Compound	Case	Theory	Remark	Result
amorphous Si<sub>3</sub>N<sub>4</sub>, surface groups: 4.3 NH<sub>2</sub>/nm² + 4.3 NH/nm²	reaction toluidine → C7H8N* + H* (by N-H scission, opening one of the surface's Si-N bonds; toluidine = p-toluidine), 1.16 nm² surface unit cell	r²SCAN+rVV10	its edge-sharing tetrahedra may be unusually reactive; one patch of a glass that a learned potential made; the slab has a lower form	length of the new H-N bond in the product 1.01 Å; length of the new N-Si bond in the product 1.74 Å
bare TiN(100) surface	reaction SiMe3(OMe) → C4H11OSi* + H* (by C-H scission, with the H going to the surface's N; SiMe3(OMe) = methoxytrimethylsilane), 1.16 nm² surface unit cell	r²SCAN+rVV10	-	length of the new H-N bond in the product 1.03 Å